Calculated properties

Within transition-state theory on rev-vdW-DF2//r2SCAN+rVV10, MoCl5 adsorbed on a full inhibitor layer of butyltrihydroxysilane (bound by Si(nBu)(OH)3 → SiC4H11O3* + ½ H2; 5.4 per nm²), less one molecule per cell, on bare W(110) (1.48 nm² cell, gas at 10 Pa) (remark: not checked against measurements; each molecule is taken to wait as the bound ion; the adsorbed precursor is ionized, so this holds only at about one per cell; the reference layer relaxed to a lower form; with estimated vibrations) is found to have a base-10 logarithm of the equilibrium fractional coverage of the intact adsorbate at 400 °C, without reactions of 0.0.

(dimethylamino)dimethyl(3,3,3-trifluoropropyl)silane adsorbed on OH-terminated amorphous Al$_2$O$_3$ (7.2 OH nm⁻²) (surface cell area 1.11 nm², p = 10 Pa) was studied in transition-state theory on optB88-vdW//r2SCAN+rVV10 (remark: not checked against measurements; one patch of a glass that a learned potential made; the slab has a lower form), where its base-10 logarithm of the equilibrium fractional coverage of the intact adsorbate at 250 °C, without reactions equals -3.1.

NH3 adsorbed on a full inhibitor layer of bis(dimethylamino)dimethylsilane (bound by SiMe2(NMe2)2 + H* → SiC4H12N* + C2H7N; 0.7 per nm²) on methyl-functionalized amorphous SiO$_2$ (model of SiOCH) with 2.8 Si-CH$_3$/nm² and 1.4 OH/nm² (surface cell area 1.45 nm², p = 10 Pa) was studied in transition-state theory on ωB97M-V//r2SCAN+rVV10 (remark: r2SCAN+rVV10 missed its lab check on layers' densities and losses; one patch of a glass that a learned potential made; the slab may have a lower form), where its base-10 logarithm of the equilibrium fractional coverage of the intact adsorbate at 250 °C, without reactions equals -6.9.

(diisopropylamino)silane adsorbed on a full inhibitor layer of (dimethylamino)trimethylsilane (bound by SiMe3(NMe2) → SiC5H14N* + ½ H2; 1.9 per nm²) on clean Ru(0001) (surface cell area 1.57 nm², p = 10 Pa) was studied in transition-state theory on optB88-vdW//r2SCAN+rVV10 (remark: not checked against measurements; with estimated vibrations), where its base-10 logarithm of the equilibrium fractional coverage of the intact adsorbate at 250 °C, without reactions equals -7.8.

Within transition-state theory on r2SCAN+rVV10, bis(ethylcyclopentadienyl)ruthenium adsorbed on a full inhibitor layer of 1-hexyne (bound by BuCCH → C6H9* + ½ H2; 5.6 per nm²) on bare TiN(100) (1.78 nm² cell, gas at 10 Pa) (remark: not checked against measurements; with estimated vibrations) is found to have a base-10 logarithm of the equilibrium fractional coverage of the intact adsorbate at 250 °C, without reactions of -10.0.

Within transition-state theory on optB88-vdW//r2SCAN+rVV10, SiHCl3 adsorbed on amorphous Si3N4 with 4.3 NH2 and 4.3 NH per nm² (1.16 nm² cell, gas at 10 Pa) (remark: not checked against measurements; includes a surface proton's move; one patch of a glass that a learned potential made; the slab has a lower form) is found to have a base-10 logarithm of the equilibrium fractional coverage of the intact adsorbate at 250 °C, without reactions of -5.4.

Within transition-state theory on optB88-vdW//r2SCAN+rVV10, 2,2,6,6-tetramethyl-3,5-heptanedione (enol) adsorbed on bare Cu(111) (1.48 nm² cell, gas at 10 Pa) (remark: not checked against measurements) is found to have a base-10 logarithm of the equilibrium fractional coverage of the intact adsorbate at 250 °C, without reactions of -4.5.

Within transition-state theory on ωB97M-V//r2SCAN+rVV10, (cyclopentadienyl)trimethoxohafnium adsorbed on a full inhibitor layer of bis(dimethylamino)dimethylsilane (bound by SiMe2(NMe2)2 + H* → SiC4H12N* + C2H7N; 1.7 per nm²) on OH-terminated amorphous HfO$_2$ (6.7 OH nm⁻²) (surface cell area 1.19 nm², p = 10 Pa) (remark: not checked against measurements; one patch of a glass that a learned potential made; with estimated vibrations) is found to have a base-10 logarithm of the equilibrium fractional coverage of the intact adsorbate at 250 °C, without reactions of -6.2.

Within transition-state theory on rev-vdW-DF2//r2SCAN+rVV10, tricarbonyl(2,3-dimethylbutadiene)ruthenium adsorbed on hydroxylated monoclinic ZrO2(-111), with 4.5 bridging OH per nm² (1.33 nm² cell, gas at 10 Pa) (remark: not checked against measurements) is found to have a base-10 logarithm of the equilibrium fractional coverage of the intact adsorbate at 250 °C, without reactions of -7.8.

MoO2Cl2 adsorbed on a full inhibitor layer of acetylacetone (enol) (bound by Hacac → C5H7O2* + ½ H2; 2.7 per nm²) on clean Co(0001) (surface cell area 1.47 nm², p = 10 Pa) was studied in transition-state theory on rev-vdW-DF2//r2SCAN+rVV10 (remark: not checked against measurements; the adsorbed precursor is ionized, so this holds only at about one per cell; with estimated vibrations), where its base-10 logarithm of the equilibrium fractional coverage of the intact adsorbate at 400 °C, without reactions equals -10.1.

Within transition-state theory on optB88-vdW//r2SCAN+rVV10, H2 adsorbed on amorphous TiO2 with 4.1 OH per nm², carrying the product of Mo(CO)6 → Mo(CO)5* + CO (1.46 nm² cell, gas at 10 Pa) (remark: not checked against measurements; one patch of a glass that a learned potential made) is found to have a base-10 logarithm of the equilibrium fractional coverage of the intact adsorbate at 250 °C, without reactions of -7.3.

Within transition-state theory on HSE06-D3(BJ)//r2SCAN+rVV10, SiH2Cl2 adsorbed on Si$_{0.5}$Ge$_{0.5}$(100)-(2×1):H (1 H per dimer atom) (surface cell area 1.22 nm², p = 10 Pa) (remark: not checked against measurements; one random arrangement of the alloy) is found to have a base-10 logarithm of the equilibrium fractional coverage of the intact adsorbate at 250 °C, without reactions of -8.0.

Within transition-state theory on r2SCAN+rVV10, dicarbonyl(methylcyclopentadienyl)(nitrosyl)molybdenum adsorbed on a full inhibitor layer of bis(dimethylamino)dimethylsilane (bound by SiMe2(NMe2)2 → SiC6H17N2* + ½ H2; 2.0 per nm²) on bare Mo(110) (1.54 nm² cell, gas at 10 Pa) (remark: not checked against measurements; with estimated vibrations) is found to have a base-10 logarithm of the equilibrium fractional coverage of the intact adsorbate at 250 °C, without reactions of -8.0.

Within transition-state theory on rev-vdW-DF2//r2SCAN+rVV10, bis(ethylcyclopentadienyl)ruthenium adsorbed on a full inhibitor layer of butylphosphonic acid (bound by BuPO3H2 + OH* → PC4H10O3* + H2O; 5.6 per nm²), less one molecule per cell, on Cu$_2$O(100) with a bridging OH density of 5.6 nm⁻², as a model of the native oxide on Cu (surface cell area 1.43 nm², p = 10 Pa) (remark: not checked against measurements; the reference layer relaxed to a lower form; with estimated vibrations) is found to have a base-10 logarithm of the equilibrium fractional coverage of the intact adsorbate at 250 °C, without reactions of -9.1.

Within transition-state theory on optB88-vdW//r2SCAN+rVV10, bis(ethylcyclopentadienyl)ruthenium adsorbed on a full inhibitor layer of (dimethylamino)trimethylsilane (bound by SiMe3(NMe2) + H* → SiC3H9* + C2H7N; 2.5 per nm²), less one molecule per cell, on model ruthenium native oxide, disordered RuO$_2$ on Ru(0001), OH density 3.8 per nm² (surface cell area 1.57 nm², p = 10 Pa) (remark: not checked against measurements; its electronic state is in doubt; one patch of a glass that a learned potential made; with estimated vibrations) is found to have a base-10 logarithm of the equilibrium fractional coverage of the intact adsorbate at 250 °C, without reactions of -4.7.